When the reaction CHCHCHCC* → CHCHCC* + CH* on Al-terminated Ni2Al3(10-11) is calculated with optB88-vdW//rev-vdW-DF2 (remark: the same calculation in rev-vdW-DF2 missed its lab check), the activation energy (E<sub>a</sub>) relative to the adsorbed reactant state is 1.56 eV. We ran rev-vdW-DF2 on the dissociation of adsorbed AlH(CH<sub>3</sub>)<sub>2</sub> into adsorbed AlH(CH<sub>3</sub>) and CH<sub>3</sub> on the Al/Rh-terminated RhAl(110) surface bearing 11.9 F atoms per nm² (surface cell area 1.01 nm²) (remark: this method missed its lab check on clean surfaces' barriers; the surface itself rearranges; an adsorbed state may be short-lived; it may split as it lands; the layer has a lower arrangement that the search missed; may include a further rebuilding of the surface) and found that its activation energy (E<sub>a</sub>) relative to the adsorbed reactant state is 0.22 eV. When the dissociation of adsorbed BBr<sub>2</sub> into adsorbed BBr and Br on W(110) is calculated with optB88-vdW//rev-vdW-DF2 (remark: the same calculation in rev-vdW-DF2 missed its lab check), the activation energy (E<sub>a</sub>) relative to the adsorbed reactant state is 0.00 eV. When the reaction Rh(EtCp)(CO)2* → Rh(EtCp)(CO)* + CO* on Rh(111) precovered with 5.7 NH per nm² (surface cell area 1.57 nm²) is calculated with r²SCAN+rVV10//rev-vdW-DF2 (remark: the same calculation in rev-vdW-DF2 missed its lab check on clean surfaces' barriers; the slab's lower magnetic state isn't used), the activation energy (E<sub>a</sub>) relative to the adsorbed reactant state is 0.15 eV, the transition-state energy relative to the gas-phase reactant is -2.85 eV and the change in apparent activation energy relative to the clean surface, both measured from the gas phase is 1.03 eV. When cyclo[CCHCHCHCH]* → CHCHCHCCH* on Al-terminated NiAl(100) is calculated with rev-vdW-DF2 (remark: this method missed its lab check), the activation energy (E<sub>a</sub>) relative to the adsorbed reactant state is 1.48 eV. We ran RPBE//rev-vdW-DF2 on MoF<sub>3</sub>* → MoF<sub>2</sub>* + F* on the Si-terminated (10-11) surface of hexagonal MoSi<sub>2</sub> (remark: the surface itself rearranges; a bond is so stretched that an adsorbate may be little more than its pieces; the saddle has no imaginary mode on a rigid slab; the path may not begin at the reactant's pose) and found that its activation energy (E<sub>a</sub>) relative to the adsorbed reactant state is 0.12 eV. When the reaction AlH3(N(CH3)3)* → AlH2(N(CH3)3)* + H* on Al-terminated RuAl(100) precovered with 7.4 CO per nm² (surface cell area 1.07 nm²) is calculated with optB88-vdW//rev-vdW-DF2 (remark: the same calculation in rev-vdW-DF2 missed its lab check on clean surfaces' barriers), the activation energy (E<sub>a</sub>) relative to the adsorbed reactant state is 1.17 eV, the transition-state energy relative to the gas-phase reactant is -1.38 eV and the change in apparent activation energy relative to the clean surface, both measured from the gas phase is -0.17 eV. When the reaction Ru(cymene)(tmm)* → Ru(tmm)* + cymene* on Ru(0001) precovered with 7.5 NH per nm² (1.59 nm² cell, cymene: p-cymene, tmm: trimethylenemethane) is calculated with optB88-vdW//rev-vdW-DF2 (remark: the same calculation in rev-vdW-DF2 missed its lab check on clean surfaces' barriers; the layer has a lower arrangement that the search missed; the path may rise further; only an estimate, as no saddle converged), the activation energy (E<sub>a</sub>) relative to the adsorbed reactant state is 0.75 eV and the transition-state energy relative to the gas-phase reactant is -0.46 eV. We ran optB88-vdW//rev-vdW-DF2 on CH<sub>3</sub>OH* → CH<sub>3</sub>* + OH* on CH<sub>2</sub>CHCH<sub>2</sub>/Ir(211) (CH<sub>2</sub>CHCH<sub>2</sub> precoverage = 1.8 nm⁻²) (surface cell area 1.09 nm²) (remark: the same calculation in rev-vdW-DF2 missed its lab check on clean surfaces' barriers) and found that its activation energy (E<sub>a</sub>) relative to the adsorbed reactant state is 1.42 eV, its activation energy of the reverse reaction from the separately adsorbed products is 2.44 eV, its transition-state energy relative to the gas-phase reactant is 0.63 eV and its change in apparent activation energy relative to the clean surface, both measured from the gas phase is 0.12 eV. We ran optB88-vdW//rev-vdW-DF2 on the elementary step SiH(CH<sub>3</sub>)<sub>3</sub>* → SiH(CH<sub>3</sub>)<sub>2</sub>* + CH<sub>3</sub>* on Mo(110) at an Si precoverage of 10.7 nm⁻² (surface cell area 1.12 nm²) (remark: the same calculation in rev-vdW-DF2 missed its lab check on clean surfaces' barriers) and found that its activation energy (E<sub>a</sub>) relative to the adsorbed reactant state is 1.39 eV and its transition-state energy relative to the gas-phase reactant is 0.82 eV. When Ti(N(CH<sub>3</sub>)<sub>2</sub>)Cl<sub>2</sub>* → TiCl<sub>2</sub>* + N(CH<sub>3</sub>)<sub>2</sub>* on the Si/Ti-terminated Ti<sub>5</sub>Si<sub>3</sub>(0001) surface is calculated with r²SCAN+rVV10//rev-vdW-DF2 (remark: the same calculation in rev-vdW-DF2 missed its lab check; run without spin, with rev-vdW-DF2's change with spin added; the program warned about an electronic state), the activation energy (E<sub>a</sub>) relative to the adsorbed reactant state is 0.66 eV. When the reaction NiCp(NO)* → Ni(NO)* + (Cp)* on Ni/Si-terminated NiSi(111) precovered with 1.9 (Cp) per nm² (surface cell area 1.54 nm²) is calculated with r²SCAN+rVV10//rev-vdW-DF2 (remark: the same calculation in rev-vdW-DF2 missed its lab check on clean surfaces' barriers; the surface itself rearranges; only an estimate, as no saddle converged), the activation energy (E<sub>a</sub>) relative to the adsorbed reactant state is 1.70 eV and the transition-state energy relative to the gas-phase reactant is -1.30 eV.